First-principles data

## Cd1 F4 Sr1 [R-3m], at p = 12 GPa
DFT-PBEsol results
change in volume: -9.902 %

## Au1 Cs2 I6 Tl1 [P4/mmm], at p = 8 GPa
DFT (r2SCAN) results
change in volume: -20.48 %

## BaAl2SnO6 [R32], at 1.5 GPa
DFT-PBE results
change in volume: -1.069 %

## C5 Ge3 Si4 Sn4 [P3m1], at p = 6 GPa
rev-vdW-DF2 results
change in volume: -6.170 %